{"formula": "ordered WSe₀.₅Te₁.₅", "sg": "P3m1", "case": "-4.5% uniaxial strain along [1-100], other dimensions held", "xc": "rev-vdW-DF2", "mean distance to the nearest neighbour [Å]": 2.647, "shortest distance from Te to its first shell of neighbours [Å]": 2.699, "longest distance from Te to its first shell of neighbours [Å]": 2.732}
{"formula": "MoS₈TaW₂", "sg": "P6̄m2", "case": "+1% biaxial strain in the (0001) plane, other dimensions held", "xc": "r²SCAN+rVV10", "calculated band gap [eV]": 0.00}
{"formula": "BiO₆Pb₂Ta", "sg": "Pmm2", "xc": "rVV10", "lattice constant a [Å]": 3.975, "lattice constant b [Å]": 8.013, "lattice constant c [Å]": 5.438, "density [g/cm³]": 8.630, "mean distance to the nearest neighbour [Å]": 2.108}
{"formula": "Al2PSb", "sg": "R3m", "case": "-1.5% biaxial strain in the (10-10) plane, other dimensions held", "xc": "LDA (VWN)", "calculated smallest direct gap [eV]": 0.310}
{"formula": "AuLa₂Mn₃Si₄", "sg": "P4̄m2", "xc": "DFT-LDA", "volume [Å³/atom]": 16.7}
{"formula": "ordered Sn₀.₅Ge₀.₅S₂", "sg": "Cmmm", "xc": "LAK", "volume [Å³/atom]": 22.4}
{"formula": "O₆Sr₂TiZr", "sg": "Fm3̄m", "xc": "PBEsol+U", "calculated smallest direct gap [eV]": 2.535}
{"formula": "Al₂Ga₂InN₅", "sg": "R3m", "case": "+2% biaxial strain in the (0001) plane", "xc": "r2SCAN meta-GGA", "calculated band gap [eV]": 2.20}
{"formula": "TiTa2Nb2N5", "sg": "C2/m", "case": "+2% biaxial strain in the (010) plane", "xc": "SevenNet-0 (machine-learned potential)", "volume [Å³/atom]": 11.1}
{"formula": "In2GaAsSb2", "sg": "Imm2", "case": "+0.75% uniaxial strain along [010]", "xc": "DFT (PBE)", "volume [Å³/atom]": 32.0}
{"formula": "AlZn", "sg": "Cm", "case": "+0.5% biaxial strain in the (001) plane", "xc": "DFT (PBE)", "density of states within about 0.2 eV of the Fermi level [states/eV per atom]": 0.314, "energy relative to the unstrained cell [meV/atom]": 0.202, "mean in-plane stress, positive in tension [GPa]": 0.157}
{"formula": "AsBiF₁₂Li₂", "sg": "P1̄", "case": "+1% uniaxial strain along [001], other dimensions held", "xc": "SevenNet-l3i5 (machine-learned potential)", "energy relative to the unstrained cell [meV/atom]": 0.120, "uniaxial stress, positive in tension [GPa]": 0.274}